First-principles data

[optB88-vdW//rev-vdW-DF2] the reaction Rh(cod)(Cp)* → Rh(cyclo[CH2CH2CHCHCH2CHCHCH])(Cp)* + H* on Rh(111) precovered with 7.6 CO per nm², 1.57 nm² cell, cod: 1,5-cyclooctadiene (remark: the same calculation in rev-vdW-DF2 missed its lab check on clean surfaces' barriers; the barrier may be too high, as the path starts above the reactants' lowest state; any barrier to entering the layer is left out): apparent activation energy relative to the gas-phase reactant = -1.55 eV
[RPBE//rev-vdW-DF2] *H2O → *OH + *H on CH2CHCH2*-precovered Ir(111), 2.9 CH2CHCH2* nm⁻², surface cell area 1.03 nm² (remark: any barrier to entering the layer is left out): apparent activation energy relative to the gas-phase reactant = 0.99 eV
[RPBE//rev-vdW-DF2] reaction Ru(cymene)(chd)* → Ru(cyclo[C(CH(CH2)(CH3))CHCHC(CH3)CHCH])(chd)* + H* on Ru(10-15) precovered with 5.9 O per nm², 1.69 nm² cell, chd: 1,3-cyclohexadiene, cymene: p-cymene (remark: the layer rearranges into a higher form than its reference, and a lower one may exist; the search may have missed a lower arrangement of the layer): apparent activation energy relative to the gas-phase reactant = 1.61 eV